Calculated properties

TiN(111) terminated by a full NH layer at the next N lattice sites, reaction N-H* + Hf(NEtMe)4 → N-Hf(NEtMe)3* + HNEtMe (first ligand exchange), slab model with a 0.93 nm² lateral cell by r²SCAN+rVV10 (remark: crowded by its periodic images) => q_Bader of the reacting H atom at the TS 0.50 e, q_Bader of the reacting Hf atom at the TS 2.40 e
α-cristobalite SiO2(101) slab with 4.9 surface NH2 sites per nm², reaction N-H* + SiH(NMe2)3 → N-SiH(NMe2)2* + HNMe2 (first ligand exchange), simulation box cross-sectional area: 1.63 nm2 by r²SCAN+rVV10 (remark: the surface is metastable, as it has a lower form; charges from the smooth valence density) => QTAIM charge on the reacting H atom at the transition state 0.52 e, QTAIM charge on the reacting Si atom at the transition state 2.92 e
GaN(0001), with OH on three in four of the top Ga atoms and H2O on the rest, reaction O-H* + Ti(NMe2)4 → O-Ti(NMe2)3* + HNMe2 (first ligand exchange), 1.05 nm² cell by r²SCAN+rVV10 (remark: other bonds change too; the polar slab has an unscreened field; the saddle covers only a later part of the step; the saddle may be that of another motion) => q_Bader of the reacting H atom at the TS 0.49 e, q_Bader of the reacting Ti atom at the TS 2.07 e, q_Bader of the reacting N atom at the TS -1.15 e